In4Al2P3Sb2As [No. 146]; r2SCAN; cell length a 7.311 angstrom; lattice parameter c 21.05 angstrom; theoretical density 4.727 g/cm3; nearest-neighbor distance averaged over all atoms 2.555 angstrom; average distance from In to its 4 nearest neighbors 2.664 angstrom
UCr6P4 [P-6m2]; r2SCAN; cell length a 7.068 angstrom; lattice parameter c 3.187 angstrom
Sr2CaPd4Sb3 [No. 21], Pd-site In (InPd) (site 2 of 3), 1/12 substitution; r2SCAN; cell length a 6.477 angstrom; unit-cell parameter b 6.483 angstrom; lattice parameter c 11.56 angstrom; ⟨d⟩ from the doped site to its 4 NNs 2.866 angstrom; ΔV/V (per-atom volumes) 1.455 %
Na2WO4 [I41/amd], Nb substituting for W, 1 in 4; r2SCAN; cell length a 6.437 angstrom; lattice parameter c 9.124 angstrom; ⟨d⟩ from the doped site to its 4 NNs 1.855 angstrom; ΔV/V (per-atom volumes) 0.928 %
Ru3Ir [No. 187]; r2SCAN; cell length a 2.711 angstrom; lattice parameter c 8.586 angstrom
BaCoSO [No. 11]; HSE06; cell length a 3.992 angstrom; unit-cell parameter b 6.099 angstrom; lattice parameter c 6.705 angstrom
SrCuCrS3 [P21/m], F substituting for S (next to 3 Cr), 16.7% F; r2SCAN; cell length a 7.335 angstrom; unit-cell parameter b 3.851 angstrom; lattice parameter c 8.296 angstrom; ⟨d⟩ from the doped site to its 3 NNs 2.320 angstrom; ΔV/V (per-atom volumes) -2.390 %
RuRh2Pd [R-3m]; r2SCAN; cell length a 2.697 angstrom; lattice parameter c 26.57 angstrom; theoretical density 12.30 g/cm3; nearest-neighbor distance averaged over all atoms 2.652 angstrom; smallest interatomic separation 2.637 angstrom
chalcopyrite CuAlTe2, Al-site Co (CoAl), 1/8 substitution; r2SCAN; cell length a 6.015 angstrom; lattice parameter c 12.01 angstrom; ⟨d⟩ from the doped site to its 4 NNs 2.571 angstrom; ΔV/V (per-atom volumes) -0.883 %
TiAl3 [No. 139], Al-site Hg (HgAl) (site 1 of 5), 8.33% Hg substitution; r2SCAN; cell length a 3.865 angstrom; lattice parameter c 34.10 angstrom; ⟨d⟩ from the doped site to its 12 NNs 2.848 angstrom; ΔV/V (per-atom volumes) 2.097 %
HfTaSi, thin (100)-oriented layer, with a thickness of about 11 Å, orientation given in the ordered crystal's own axes; PBEsol; cell length a 3.781 angstrom; unit-cell parameter b 7.303 angstrom; nearest-neighbor distance averaged over all atoms 2.681 angstrom; thickness t measured between outermost atomic centres 9.568 angstrom
hexagonal GeSb4Te7 [No. 164], Ge-site Ir (IrGe), 1/4 substitution; r²SCAN+rVV10; cell length a 4.258 angstrom; lattice parameter c 24.05 angstrom; ⟨d⟩ from the doped site to its 6 NNs 2.722 angstrom; ΔV/V (per-atom volumes) -0.781 %
Ca2HgSn [Fm-3m]; r2SCAN; cell length a 7.641 angstrom; theoretical density 5.947 g/cm3; nearest-neighbor distance averaged over all atoms 3.309 angstrom; smallest interatomic separation 3.309 angstrom
Pb4SSeTe2 [No. 47]; r2SCAN; cell length a 4.473 angstrom; unit-cell parameter b 6.335 angstrom; lattice parameter c 8.954 angstrom; theoretical density 7.821 g/cm3; nearest-neighbor distance averaged over all atoms 3.145 angstrom; average distance from Pb to its 6 nearest neighbors 3.166 angstrom
Zr3MoAl2N2 [No. 156], Zr-site Hf (HfZr) (site 1 of 3), 1/12 substitution; r2SCAN; cell length a 3.195 angstrom; lattice parameter c 14.02 angstrom; ⟨d⟩ from the doped site to its 3 NNs 2.193 angstrom; ΔV/V (per-atom volumes) -0.288 %
MnNiN2 [No. 122], Ni-site Mg (MgNi), 1/8 substitution; r2SCAN; cell length a 4.310 angstrom; lattice parameter c 8.425 angstrom; ⟨d⟩ from the doped site to its 4 NNs 2.024 angstrom; ΔV/V (per-atom volumes) 1.552 %
langasite-type Ca3Al3Si2NbO14; HSE06; cell length a 8.020 angstrom; lattice parameter c 4.912 angstrom
Pd5Sn [No. 12], Pd-site Pt (PtPd) (site 3 of 3), 1/30 substitution; r2SCAN; cell length a 8.678 angstrom; unit-cell parameter b 4.039 angstrom; lattice parameter c 5.581 angstrom; ⟨d⟩ from the doped site to its 12 NNs 2.811 angstrom; ΔV/V (per-atom volumes) 0.077 %
Ag2NiGaF8 [No. 65], Ag-site Pd (PdAg), 1/4 substitution; r2SCAN; cell length a 7.128 angstrom; unit-cell parameter b 7.268 angstrom; lattice parameter c 6.153 angstrom; ⟨d⟩ from the doped site to its 6 NNs 2.225 angstrom; ΔV/V (per-atom volumes) -1.631 %
CuHg2BSe4 [C2]; r2SCAN; cell length a 8.175 angstrom; unit-cell parameter b 10.77 angstrom; lattice parameter c 5.781 angstrom; theoretical density 7.302 g/cm3; nearest-neighbor distance averaged over all atoms 2.277 angstrom; average distance between each Se atom and its closest neighbour 2.082 angstrom
HfCr3 [No. 12], Hf-site Ti (TiHf) (16-fold site), 1/9 substitution; r2SCAN; cell length a 8.617 angstrom; unit-cell parameter b 4.974 angstrom; lattice parameter c 8.323 angstrom; ⟨d⟩ from the doped site to its 16 NNs 2.931 angstrom; ΔV/V (per-atom volumes) -0.809 %
MgRu2Ge2 [No. 139]; r2SCAN; cell length a 4.211 angstrom; lattice parameter c 9.554 angstrom
Sc2Ni2Si [No. 71], Si-site Ga (GaSi), 16.7% Ga substitution; r2SCAN; cell length a 3.940 angstrom; unit-cell parameter b 4.992 angstrom; lattice parameter c 7.799 angstrom; ⟨d⟩ from the doped site to its 4 NNs 2.410 angstrom; ΔV/V (per-atom volumes) 0.538 %
CsNa2CuS2 [No. 139]; PBEsol; cell length a 4.926 angstrom; lattice parameter c 13.52 angstrom; theoretical density 3.102 g/cm3; nearest-neighbor distance averaged over all atoms 2.556 angstrom; smallest interatomic separation 2.100 angstrom